Q: What does r2SCAN meta-GGA give for an In atom (bonded to 5 O; 3.11 Å from the defect) at an O vacancy holding two H (charge 0; as two H on metals; the missing O was bonded to 2 In, 1 Ga and 1 Zn; nearest metals Ga at 2.2 Å, Zn at 2.2 Å, In at 2.2 Å, In at 2.3 Å and In at 3.6 Å) in amorphous In-Ga-Zn oxide (In:Ga:Zn = 10:1:1) (remark: not checked against measurements; a learned potential made the glass; with the core hole its sign may differ)?
A: The initial-state In 1s binding-energy shift (relative to its element's mean in the defect-free film) is -0.02 eV and the initial-state In 1s binding-energy shift (relative to the same atom without the defect) is 0.02 eV.

Q: What does RPBE//rev-vdW-DF2 give for the (102) surface of VAl3 [I4/mmm] (axes: 3.8 × 3.8 × 8.3 Å) (remark: not checked against measurements)?
A: The work function is 3.97 eV.

Q: What does HSE06 on r2SCAN geometries give for a Ga atom (bonded to 6 O; to 5 O without the defect; 3.81 Å from the defect) at an O vacancy holding one H (charge +1; as H on metal; the missing O was bonded to 2 Ga and 1 Zn; nearest metals Ga at 1.8 Å, Zn at 2.0 Å, Ga at 2.5 Å, Zn at 3.1 Å and Ga at 3.3 Å) in amorphous Ga-Zn oxide (Ga:Zn = 2:1) (remark: such values missed their lab check; a learned potential made the glass)?
A: The quadrupole coupling C_Q of ⁷¹Ga is 17.3 MHz.

Task: estimate the HSE06 hybrid DFT result for N-decorated O vacancy near the interface of amorphous Al2O3 on amorphous In3GaZn2O8 (2.6 Å from interface 1 on the amorphous In3GaZn2O8 side) (remark: one site in one model; includes a wider rearrangement of the stack; not checked against measurements).
Answer: binding energy (positive if bound) relative to a free N atom (Fermi level at the CBM of amorphous In3GaZn2O8) 4.26 eV

Task: estimate the PBEsol on HSE06 geometries result for V(O) in C-type yttria (charge +1, spin 1/2, about C1 symmetry, nucleus: Y with 5 O at 2.17 to 2.27 Å, 4.23 Å from the atom with the most spin) (remark: hardly checked against measurements for such a metal; the orbital term is left out, and may be large; the isotropic part lacks core polarization).
Answer: isotropic ⁸⁹Y hyperfine coupling a -45.6 MHz and axial ⁸⁹Y hyperfine coupling b (A∥ = a + 2b) -5.10 MHz

Task: estimate the a collision-limit estimate on ωB97M-V//PBE0-D3(BJ) with Lindemann falloff result for the gas-phase reaction AlH2I → AlH2 + I (remark: not checked against measurements).
Answer: log10 of an upper bound on the rate constant in s⁻¹ (300 °C, in 100 Pa of N2) -19.5

Q: What does HSE06 ΔSCF on r2SCAN+rVV10 geometries give for a C atom (bonded to 3 H and N; one of 2 alike) of gaseous 2-dimethylaminoethanol (Hdmae) (isolated molecule)?
A: The core-level C 1s binding energy (from the vacuum level, calibrated to one measured line) is 291.50 eV and the core-level C 1s binding-energy shift (relative to C bonded to 4 H in gaseous CH4) is 0.66 eV.

Q: What does HSE06 on r2SCAN+rVV10 geometries give for Y–Ce co-doped polar o-phase HfO2 (Pca2_1) with Y on 6.25% and Ce on 3.12% of cation sites, compensated by vacancies on 1.56% of O sites (stress-free, single Hf29Y2CeO63 special quasirandom structure, collective polarization reversal through the Pbcm intermediate with oxygen crossing the cation planes)?
A: The calculated band gap (at the transition state) is 3.39 eV.

Task: estimate the LAK ΔSCF on r2SCAN geometries result for an In atom (with a share of the trapped electrons; neighbours O at 2.11, 2.26, 2.26 and 2.30 Å; nearest metal Zn at 2.55 Å; 1.87 Å from the defect) at an O vacancy holding one H (charge -1; as H on metal; the missing O was bonded to 3 In and 1 Zn; nearest metals Zn at 1.6 Å, In at 1.9 Å, In at 2.4 Å, In at 2.4 Å and Ga at 3.5 Å) in non-crystalline InGaZnO4 (remark: not checked against measurements; a learned potential made the glass; metals trap two of the electrons, and in HSE06 such forms are almost never as stable as charge +1; without the cell's charged background, about 0.2 eV higher per unit of positive charge).
Answer: core-level In 3d binding-energy shift (relative to its element's mean in the defect-free film) -0.46 eV

Task: estimate the r2SCAN-D4//ωB97X-D3(BJ) result for the gas-phase oxidative addition Rh(MeCp) + SiH2Cl2 → RhH(SiHCl2)(MeCp) (remark: the same calculation in ωB97M-V missed its lab check on transition metals' reaction enthalpies).
Answer: reaction enthalpy at 298 K -257.6 kJ/mol

Task: estimate the B2GP-PLYP-D3(BJ)//ωB97X-D3(BJ) result for the gas-phase ion-pair formation e⁻ + SnMe3(SiCl3) → SnMe3⁺ + SiCl3⁻ + e⁻ (remark: not checked against measurements).
Answer: thermochemical threshold energy at 0 K 6.52 eV

Task: estimate the B2GP-PLYP-D3(BJ)//ωB97X-D3(BJ) result for gaseous TaCl4(OiPr) (name: tetrachloro(isopropoxo)tantalum) (remark: not checked against measurements).
Answer: vertical ionization energy 10.70 eV, adiabatic ionization energy 9.57 eV, vertical electron affinity 1.63 eV, adiabatic electron affinity 1.94 eV and anion vertical detachment energy 2.23 eV

Task: estimate the LAK on r2SCAN geometries result for an H atom (no metal; nearest O at 2.77 and 2.83 Å; H at 0.766 Å) at an O vacancy holding two H (charge +1; as H2; the missing O was bonded to 2 In, 1 Ga and 1 Zn; nearest metals Ga at 2.0 Å, Zn at 2.6 Å, In at 2.8 Å, In at 3.1 Å and In at 3.6 Å) in amorphous InGaZnO_x (In/Ga/Zn molar ratio 3/2/1) (remark: not checked against measurements; a learned potential made the glass; it may ionize in a larger cell; this form is never the stable one in HSE06).
Answer: isotropic ¹H hyperfine coupling -31.5 MHz, principal ¹H hyperfine value (smallest in size) -3.2 MHz, principal ¹H hyperfine value (middle in size) -45.4 MHz and principal ¹H hyperfine value (largest in size) -45.8 MHz

Q: What does RPBE give for a 6-atom Ag cluster on Al(111) (unreacted with the surface) (remark: the same calculation in r2SCAN+rVV10 missed its lab check; a larger cell may hold a lower, longer shape)?
A: The energy of the heaped or upright form less the flat-lying form is 0.31 eV.

Q: What does rev-vdW-DF2 give for the band of the Ge-Si stretch of SiH3 bonded to Ge (mixed with the motion of the slab's own bonds; one mode per cell) at the reacting site after the step Si2H6(g) → SiH3* + SiH3* (at neighbouring atoms of two dimers in one row (bare Si and bare Ge)) on otherwise H-passivated Si(001)-(2×1) surface (cell area 2.4 nm²) (remark: the product may have lower forms; less sure, as it couples to atoms that were held)?
A: The harmonic wavenumber is 335 cm-1.

Q: What does DD-PBE0 on HSE06 geometries give for O(N)–V(Ga) in wurtzite gallium(III) nitride (charge 0, spin 1, about Cs symmetry, nucleus: Ga with 4 N at 1.92 to 1.95 Å, 1.92 Å from the atom with the most spin, mean of 2 alike, the higher in isotropic coupling's size of 2 such) (remark: the ground state is unsure; the isotropic part lacks core polarization)?
A: The isotropic ⁶⁹Ga hyperfine coupling a is -48.7 MHz and the axial ⁶⁹Ga hyperfine coupling b (A∥ = a + 2b) is 0.37 MHz.

Q: What does LAK + Boltzmann transport with a constant mean free path give for YPt2Sn [P63/mmc] (r2SCAN structure) (remark: the same calculation in r2SCAN missed its lab check; so anisotropic that a polycrystal's value can lie far from the mean)?
A: The apparent carrier density from the size of the mean Hall coefficient at 295 K is 1.82 ×10²² cm⁻³ and the Hall mobility at 295 K per nm of mean free path is 2.28 cm²/(V s).

Q: What does CCSD(T)//ωB97X-D3(BJ) give for the gas-phase dissociative ionization e⁻ + Ge(OH)(OiPr) → Ge(OH)⁺ + OiPr + 2 e⁻ (remark: not checked against measurements)?
A: The thermochemical threshold energy at 0 K is 11.04 eV.

Task: estimate the r2SCAN meta-GGA result for the coincidence interface of Mo(110) with Si-terminated 3C-SiC(111) (6:5 lattice match, 19.5° rotation, strains of 2.3% and 0.2% in SiC) (remark: an idealized interface).
Answer: lowest formation energy of an interfacial Mo vacancy (against bulk Mo) 1.10 eV and lowest formation energy of an interfacial Mo interstitial (against bulk Mo) 1.99 eV

Task: estimate the ωB97M-V//ωB97X-D3(BJ) result for the dipolar dissociation (DD) channel e⁻ + IrO2I2 → I⁻ + [IrO2I]⁺ + e⁻ (gas phase) (remark: not checked against measurements).
Answer: thermochemical threshold energy at 0 K 7.28 eV

Q: What does r2SCAN+rVV10 give for an S atom (bonded to 2 C, and to Mo of the surface) of intact adsorbed thiophene on bare Mo(110) (coverage 0.89 per nm²) (remark: at best metastable, as a reacted form is lower)?
A: The shortest bond length S-C is 1.81 Å, the longest bond length S-C is 1.86 Å, the bond length S-Mo (to the surface) is 2.46 Å and the height above the adsorbate-free surface's top heavy atom is 2.4 Å.

Task: estimate the RPBE result for vanadium replacing Ta in theta-tantalum mononitride (remark: not checked against measurements).
Answer: lowest principal value of the elastic dipole (positive if it expands the crystal) -9.9 eV, middle principal value of the elastic dipole (positive if it expands the crystal) -6.7 eV and highest principal value of the elastic dipole (positive if it expands the crystal) -6.7 eV

Q: What does HSE06-D3(BJ)//r2SCAN+rVV10 give for the etch step *Al + *OH + HBr(g) → *Al-Br + H2O(g) (HBr turning OH into H2O) on AlN(0001), with OH on three in four of the top Al atoms and H2O on the rest (1.00 nm² cell) (remark: not checked against measurements; other bonds change too; the polar slab has an unscreened field; the surface is metastable, as it has a lower form)?
A: The reaction energy (from the separated reactants to the separated products) is -0.47 eV, the reaction energy (from the separated reactants to the adsorbed products, before desorption) is -0.68 eV and the desorption energy of the gaseous product is 0.21 eV.

Task: estimate the ωB97M-V//PBE0-D3(BJ) result for the gas-phase reaction Al(NEt2)3 + NH3 → Al(NH2)(NEt2)2 + HNEt2 (remark: not checked against measurements; the saddle lies below the separated products; the reactants first form a complex; the barrier from the reactants' complex may be much higher).
Answer: activation enthalpy at 298 K (one step, from separated reactants) -30.0 kJ/mol, Gibbs energy of activation at 298 K and 1 bar (one step, from separated reactants) 21 kJ/mol, Gibbs energy of activation at 500 K and 1 bar (one step, from separated reactants) 55 kJ/mol and Gibbs energy of activation at 700 K and 1 bar (one step, from separated reactants) 88 kJ/mol